1. Cu5 Zn4 [I4/mmm]: r2SCAN mean imaginary part of the interband dielectric function from 800 to 2500 nm 6.4
2. Eu6 O12 Sb1 [R-3]: HSE06 calculated bandgap E_g for a single spin orientation 5.83 eV
3. EuNi2V2O8 [R-3]: r²SCAN+U formation energy -2.2 eV/atom
4. Br5 Na2 Tl1 [Cmcm]: r²SCAN+rVV10 splitting of the top two valence bands 0.36 eV